First-principles data

## Cd₅ZnO₆ (#157), neutral Cd monovacancy, in the cadmium-rich limit
DFT-r2SCAN results
ΔEf: 5.1 eV

## NdTa₂N₄ (#62)
DFT-r2SCAN results
bulk modulus B: 242 GPa

## Rh₃Al₅ (#65)
DFT-r2SCAN results
E_form: -0.8 eV per atom

## SrInBi₂ (#123), interstitial H
r²SCAN+rVV10 results
binding energy for single-H insertion: -0.59 eV
ΔV on adding one H atom: 4.4 Å3
Δμ_tot of the cell upon incorporation of a single H atom: 0.00 μB